Computed values

compound	symmetry	system	functional	remark	result
hexagonal boron nitride	-	Au atom occupying a B lattice site, using elemental reference phases for the atomic chemical potentials	rev-vdW-DF2 with HSE06 band edges	not converged with the cell's size; not checked against measurements	formation energy with the Fermi level at midgap 9.95 eV; stable charge state q at midgap EF 0.00 e
silicon	-	interstitial Mo atom, using elemental reference phases for the atomic chemical potentials	r²SCAN with HSE06 band edges	a lower state may be missing; not checked against measurements	formation energy with the Fermi level at midgap 2.28 eV; stable charge state q at midgap EF 0.00 e
γ-indium monoselenide	-	interstitial W atom, best-case growth conditions for incorporation, μ_W = 0 eV with the elemental standard state as zero	r²SCAN+rVV10 with HSE06 band edges	a lower state may be missing; not checked against measurements	formation energy with the Fermi level at midgap 4.69 eV
2H-molybdenum ditelluride	P6_3/mmc	Sb atom occupying a Mo lattice site, using elemental reference phases for the atomic chemical potentials	rev-vdW-DF2 with HSE06 band edges	not checked against measurements	formation energy with the Fermi level at midgap 3.06 eV; stable charge state q at midgap EF -1 e